Calculated properties

| Crystal | Case | Functional | Remark | Result |
|---|---|---|---|---|
| InGaZnO4 in a low-density amorphous state at 5.53 g/cm³ | In atom (bonded to 4 O and 1 H; to 5 O without the defect; 1.91 Å from the defect) at an O vacancy holding two H (charge +2; as one H on metal and a hydroxyl; the missing O was bonded to 1 In, 1 Ga and 1 Zn; nearest metals Zn at 1.9 Å, In at 2.1 Å, Ga at 2.7 Å, Zn at 3.4 Å and Zn at 3.4 Å) | HSE06 on r2SCAN geometries | such values missed their lab check, which had only other elements; a learned potential made the glass | ¹¹⁵In C_Q 276 MHz |
| single Al adatom on α-cristobalite SiO2(101) with 4.9 F per nm² | prior to any reaction with the substrate | HSE06+D3(BJ)//r2SCAN+rVV10 | the same calculation in r2SCAN+rVV10 missed its lab check | energy released on adsorbing a free atom from vacuum (positive if exothermic) 0.36 eV |